Calculated properties

1. wurtzite GaP (P6₃mc), Re-for-Ga substitution, 25% Re: HSE computed E_LUMO − E_HOMO 0.000 eV
2. half-Heusler HfRhAs (F-43m), neutral Rh interstitial, 24-atom cell: LDA computed E_LUMO − E_HOMO 0.000 eV
3. Gd₃YO₆ (R-3), N-for-O substitution (site 2 of 2), 4.17% N: HSE computed E_LUMO − E_HOMO 2.418 eV, M_tot per cell 85 μ_B, maximum local spin moment 6.949 μ_B
4. chalcopyrite ZnSnAs₂ (I-42d): OFR2 computed E_LUMO − E_HOMO 0.066 eV
5. Sr6Sn2O (P21/c), neutral Sr-on-Sn antisite, 36-atom cell: BEEF-vdW (remark: doubtful: the moment doesn't fit the electron count, so bands are partly filled on this k-mesh) computed E_LUMO − E_HOMO 0.000 eV
6. 8H-SiC, Zn-for-Si substitution (site 4 of 4), 12.5% Zn: PBEsol+D3(BJ) computed E_LUMO − E_HOMO 0.000 eV
7. stannite Cu₂CdSiTe₄, Cr-for-Cd substitution, 1 in 4: HSE computed E_LUMO − E_HOMO 0.655 eV, M_tot per cell 4 μ_B, maximum local spin moment 3.862 μ_B
8. kesterite Cu₂ZnSnS₄, Co-for-Sn substitution, 1 in 5: GGA-PBEsol computed E_LUMO − E_HOMO 0.000 eV